| Compound | Symmetry | System | Method | Remark | Result |
|---|---|---|---|---|---|
| amorphous In-Ga-Zn-O (In:Ga:Zn = 3:1:2) | - | In atom (bonded to 5 O; 2.87 Å from the defect) at an O vacancy (charge +2; the missing O was bonded to 3 In and 1 Zn; nearest metals Zn at 1.9 Å, In at 1.9 Å, In at 2.6 Å, In at 2.9 Å and In at 3.0 Å) | LAK on r²SCAN geometries | such values missed their lab check, which had only other elements; a learned potential made the glass | QCC C_Q for In-115 -154 MHz |
| wurtzite AlN alloyed with In at 16.7% of the cation sites | - | (0001) film, -2% epitaxial strain, one Al40In8N48 SQS supercell, single-domain state | LDA | the same calculation in r2SCAN+rVV10 missed its lab check | effective piezoelectric coefficient d33,f of a clamped film along the film normal 2.78 pm/V |
| an isolated pair of neutral Ca and Zr atoms | - | lowest electronic state found, spin-unrestricted | scalar-relativistic r²SCAN | - | net number of unpaired spins at a separation of 1.2 Å 4; net number of unpaired spins at a separation of 1.3 Å 4; net number of unpaired spins at a separation of 1.4 Å 4; net number of unpaired spins at a separation of 1.5 Å 4; net number of unpaired spins at a separation of 1.6 Å 4; net number of unpaired spins at a separation of 1.8 Å 4 |
| Pca2_1 Hf0.5Zr0.5O2 (001) slab in vacuum (6 cation layers) | - | polar axis c, Hf and Zr in alternate planes, at +3% biaxial strain, bare, faces named by its polarization as cut | r²SCAN+rVV10 | this method missed its lab check; the film left that phase as it relaxed, and what it became depends on the search | percent change in the distance between cation planes 1 and 2 with respect to the bulk (counting from the positively polarized surface) -12.0 %; percent change in the distance between cation planes 2 and 3 with respect to the bulk (counting from the positively polarized surface) 11.8 %; percent change in the distance between cation planes 3 and 4 with respect to the bulk (counting from the positively polarized surface) -10.2 %; percent change in the distance between cation planes 4 and 5 with respect to the bulk (counting from the positively polarized surface) 11.9 %; percent change in the distance between cation planes 5 and 6 with respect to the bulk (counting from the positively polarized surface) -12.0 % |
| bare (111)-oriented copper surface | - | N atom (bonded to N and 2 C, and to Cu of the surface) of intact adsorbed Me2NNH2, θ = 1.14 nm⁻² | r²SCAN+rVV10 | - | N-N bond distance 1.46 Å; length of the shortest nitrogen–carbon bond 1.46 Å; maximum bond distance r_max(N–C) 1.47 Å; adsorbate–surface N–Cu bond length 2.22 Å; height above the topmost non-hydrogen atom of the adsorbate-free surface 2.3 Å |
| orthorhombic NiSi | Pnma | substitutional Ni on the Si sublattice paired with a single Si vacancy | PBEsol | not checked against measurements; its lowest form is Ni vacancy plus 2 × Ni on Si's site | pair binding energy (Ni vacancy and 2 × Ni on Si's site, positive = bound) 1.46 eV |
| tailed-C7 adsorbed on Ru(0001) | - | tailed-C7: a ring of six bare carbon atoms with a seventh on it | rev-vdW-DF2 | - | d_min(C–Ru), adsorbate C to surface Ru 1.96 Å; d_max(C-C) within the adsorbate 1.52 Å |
| S substituting for Al at the Σ7 (321)[-111] symmetric tilt grain boundary in CsCl-type NiAl | - | one impurity atom per 0.92 nm² | PBEsol | not checked against measurements | lowest segregation energy, referenced to a substitutional site in bulk NiAl (negative values favour segregation) -1.02 eV |
| substitutional F on one Si site 6.1 Å below the Si-terminated CoSi2(111) surface | - | - | r²SCAN+rVV10 on rescaled rev-vdW-DF2 geometries | the same calculation in rev-vdW-DF2 missed its lab check on pure metals; the thin clean slab is slightly more stable with its upper planes slid | F-for-Si substitutional energy with μ(F) = E(HF, gas) − ½E(H2, gas) and μ(Si) = E(solid Si) per atom 3.12 eV |
| gas-phase dissociative electron attachment e⁻ + TiCp(NH2) → TiCp⁻ + NH2 | - | - | B2GP-PLYP-D3(BJ)//ωB97X-D3(BJ) | not checked against measurements; a ground state's spin is unsure | thermodynamic threshold energy at 0 K 3.81 eV |
| H-terminated Si(001)-(2×1) | - | reaction Si2H6(g) + H* → SiH3* + SiH4(g) (exchange with a surface group; the molecule's Si atom gives one of its own H atoms to the leaving group, and takes the surface's) at a surface Ge atom next to Si, 2.36 nm² slab cell | transition-state theory on ωB97M-V//r²SCAN+rVV10 | not checked against measurements; a higher saddle may lie on the way | log10 of the rate coefficient in s⁻¹ for crossing the barrier out of the adsorbed state at 800 °C 4.1; log10 of the rate coefficient in s⁻¹ for crossing the barrier out of the adsorbed state at 1000 °C 5.5 |
| amorphous In-Ga-Zn-O (In:Ga:Zn = 3:2:1) | - | Ga atom (bonded to 4 O at 1.79 to 1.86 Å), no defects, quench #2 | HSE06 on r²SCAN geometries | such values missed their lab check; a learned potential made the glass; the sign means little, as η is near 1 | ⁷¹Ga quadrupole coupling constant (C_Q) 13.9 MHz |
| bulk monoclinic (P21/c) ZrO2 | - | clamped to the polar phase's lattice in its (001) plane, twofold axis a along the polar phase's long axis | HSE06 on r²SCAN+rVV10 geometries | not checked against measurements | calculated energy band gap 5.33 eV |
| amorphous In-Ga-Zn-O (In:Ga:Zn = 5:1:6) | - | In atom (neighbours O at 2.07, 2.15, 2.19, 2.19, 2.20 and 2.48 Å; nearest metal Zn at 2.91 Å; 5.59 Å from the defect) at an O vacancy holding one H (charge 0; as H on metal; the missing O was bonded to 2 In and 2 Zn; nearest metals In at 2.0 Å, Zn at 2.0 Å, In at 2.2 Å, Zn at 2.7 Å and Ga at 3.6 Å) | LAK on r²SCAN geometries | not checked against measurements; a learned potential made the glass; the isotropic part lacks core polarization; this form is never the stable one in HSE06 | ¹¹⁵In isotropic hyperfine coupling constant 41.3 MHz; ¹¹⁵In hyperfine coupling tensor principal component (smallest in magnitude) 38.0 MHz; ¹¹⁵In hyperfine coupling tensor principal component (intermediate in magnitude) 38.3 MHz; ¹¹⁵In hyperfine interaction along the principal axis of strongest coupling 47.7 MHz |
| polar o-ZrO2 co-doped with cation-site Y (12.5%) and anion-site F (6.25%) | - | 0 GPa, Zr28Y4O60F4 quasirandom supercell, single configuration | LDA | not checked against measurements | a-axis lattice parameter 5.236 Å; lattice parameter b 5.054 Å; c lattice parameter 5.084 Å |
| HCOO(a) → CO2(a) + H(a) on the Ir(211) facet | - | - | rev-vdW-DF2 | a much lower path may exist | breaking C-H bond distance at the TS 1.33 Å; imaginary frequency of the transition state (magnitude, rigid slab) 52 cm⁻¹; net atomic Bader charges summed over the adsorbate in the transition state -0.40 e; zero-point energy correction to the forward activation energy -0.13 eV |
| SiHBr2* → SiBr2* + H* on the Si-terminated (10-11) surface of hexagonal MoSi2 | - | - | harmonic transition-state theory on r²SCAN+rVV10//rev-vdW-DF2 | the same calculation in rev-vdW-DF2 missed its lab check on barriers; no saddle, as the path falls straight to the products | log10 of the site-normalized backward rate constant in s⁻¹ at unit coverages, 300 °C 6.7 |
| gaseous Ti(SiH3)4 | - | name: tetrakis(silyl)titanium | r²SCAN-D4//ωB97X-D3(BJ) | not checked against measurements | vertical IE 8.47 eV; adiabatic IP (cation undergoes rearrangement) 5.42 eV; VEA 2.39 eV; EA (adiabatic) 2.80 eV; first VDE of the corresponding monoanion 2.97 eV |
| hydrogen interstitial defect in a-Ga-Zn-O, Ga/Zn = 2/1 | - | 168-atom supercell, sample 1 | HISS + transition-state theory with r²SCAN prefactors | a learned potential made the glass; the activation energy is too high, to judge by measurements; the highest saddle's energy is only estimated | log₁₀(D / cm² s⁻¹) at 100 °C for EF = E_CBM, including trapping at q = -1 -27.5; log₁₀(D / cm² s⁻¹) at 200 °C for EF = E_CBM, including trapping at q = -1 -21.7; log₁₀(D / cm² s⁻¹) at 300 °C for EF = E_CBM, including trapping at q = -1 -17.9; log₁₀(D / cm² s⁻¹) at 400 °C for EF = E_CBM, including trapping at q = -1 -15.3 |
| the aqueous cleavage of the Si-Si bond of Si(OH)3-SiH2OH (a cluster model of silicon) by HF | - | 3 further explicit waters, etchant at 1 mol/L, associative path | r²SCAN-D4/SMD//B3LYP-D4 | this method missed its lab check | largest free energy barrier at 25 °C measured from the reactants or any preceding minimum 75.8 kJ/mol; log10 of the per-bond transition state theory rate in s⁻¹ at 25 °C in 1 M etchant -0.5 |
| amorphous InGaZnO4 of low density (4.75 g/cm³) | - | Zn atom (bonded to 3 O and 1 H; to 4 O without the defect; 1.88 Å from the defect) at an O vacancy holding one H (charge +1; as H on metal; the missing O was bonded to 1 Ga and 3 Zn; nearest metals Ga at 1.7 Å, Zn at 2.0 Å, Zn at 2.3 Å, Zn at 2.6 Å and Ga at 3.8 Å) | r²SCAN | such values missed their lab check; a learned potential made the glass | nuclear quadrupole coupling constant C_Q of ⁶⁷Zn 27.3 MHz; EFG tensor asymmetry 0.49 |
| α-Al2O3 (surface orientation (0001), no adsorbates) | - | ordered monolayer of the phosphonic acid C12H11O3P (R-PO(OH)2 → RPO3H* + H*, R = biphenyl-4-yl, H* on a surface anion), Γ = 5.11 molecules nm⁻², 2/cell | rev-vdW-DF2 | this kind of calculation missed its lab check; such tilts were far too large; protons moved, so the layer isn't quite the equation's product; includes a rearrangement of the surface | average tilt of the tails away from the perpendicular to the surface 1.5 deg |
| hydroxylated (0001) surface of α-quartz SiO2 with 9.7 geminal Si-OH groups per nm² | - | etch step (*O)2SiF2 + PF5(g) → (*O)SiF3 + *OPF4 (PF5 breaking the Si-O back bond), periodic slab with a lateral area of 1.44 nm² | HSE06-D3(BJ)//r²SCAN+rVV10 | not checked against measurements | E_ads of the reactant (negative if bound) -0.39 eV; reaction energy from separated reactants to product 2.27 eV; product energy relative to the separated reactants at the best site found 2.13 eV |
| Sc replacing Al at the Σ11(113)[1-10] symmetric tilt GB of L1_2-Al3Sc | - | one antisite atom per 1.11 nm² | PBEsol | not checked against measurements | lowest segregation energy, referenced to a substitutional site in bulk Al3Sc (negative values favour segregation) -0.52 eV |
| second transition state in the aqueous cleavage of the Si-H bond of Si(SiH3)3-H (a cluster model of silicon) by H2F3⁻ | - | 3 further explicit waters, etchant at 1 mol/L, associative path; at this point: Si-H breaks and H transfer | B3LYP-D4/C-PCM | - | distance between the central Si and the leaving H 1.878 Å; absolute value of the imaginary frequency 932 cm⁻¹ |
| nitrogen vacancy (V_N) in the vicinity of the Al2O3/GaN(0001) interface | - | 3.5 Å deep in GaN from interface 2, the N-polar (000-1) face of GaN in contact with Al2O3, 4-fold Ga coordinated | HSE06 | one site in one model | total spin moment in charge state 0 1 Bohr magnetons; minimum Ga–Ga distance across the vacancy (q = 0) 2.88 Å; largest Hirshfeld-projected spin on any one atom, an Ga atom, charge state 0 0.18 Bohr magnetons |
| hexagonal GaN | - | platinum interstitial defect (Pt_i), total spin moment of 0 μB in the +4 charge state and 1 μB in the +3 charge state | HSE06 | one charge is never the lowest (negative U) | (4+/3+) defect level above the top of the valence band 0.21 eV; (4+/3+) defect level below the bottom of the conduction band 3.00 eV |
| reaction Co(CO)2(NO)(OH2)(g) + e⁻ → Co(CO)(NO)(OH2)(g) + CO⁺(g) + 2e⁻ | - | - | PBE0-D3(BJ)//ωB97X-D3(BJ) | not checked against measurements | thermodynamic threshold energy at 0 K 15.21 eV |
| sandwich of non-crystalline Al2O3 between molybdenum (110) slabs enriched in oxygen by 6.2 atoms per nm² | - | model's 3 Mo atoms bonded to nine Mo and two O in the electrode in a stack | PBEsol on r²SCAN geometries | atoms' shifts narrowly missed their lab check; one small model of the interface; the stack has a lower, rebuilt form | mean Mo 3d binding energy minus its electrode-interior mean in the initial-state picture 0.17 eV; minimum initial-state Mo 3d core-level shift relative to the mean line inside the electrode 0.12 eV; max. initial-state Mo 3d BE shift vs. the mean BE inside the electrode 0.23 eV |
| La/Ta co-substituted Pca2₁ ZrO2 (La on 6.25% of cation sites, Ta on 6.25% of cation sites) | - | (001) film, biaxial strain ε = -2%, one quasi-random cation arrangement in a Zr28La2Ta2O64 cell | r²SCAN+rVV10 | - | effective coordination number of La 6.8; average bond length of La 2.356 Å; effective coordination number of Zr 6.7; average bond length of Zr 2.133 Å; effective coordination number of Ta 6.6; average bond length of Ta 2.036 Å |
| I4/mmm Al4Ca(100) with a flat, clean surface | - | (1×1) slab | r²SCAN | not checked against measurements | interband share of electron reflection 0.04 |
| cubic ZnTe | F-43m | vacancy-type Frank partial dislocation, b = 1/3⟨111⟩, ξ = ⟨110⟩, SF plane (111), best core geometry from the search, dipole configuration under periodic boundary conditions, core spacing 20 Å | r²SCAN | not checked against measurements | pre-logarithmic factor of the dislocation elastic energy 0.228 eV/Å; mean dislocation formation volume per unit length for the Te and Zn cores 4.1 Å³/Å |